Computed values

Within DFT-PBEsol, MnCoPd3Ni3 in P-4m2 is found to have a DOS near E_F (about ±0.2 eV) of 1.092 states/eV per atom, a degree of spin polarisation around E_F of -68.65 % and a largest local magnetic moment (spin contribution) of 3.681 μB.

Within DFT (LDA), AuCu2Sn in Amm2 ((001) biaxial strain, ε_∥ = +1%, ε_⊥ = 0) is found to have a DOS near E_F (about ±0.2 eV) of 0.291 states/eV per atom.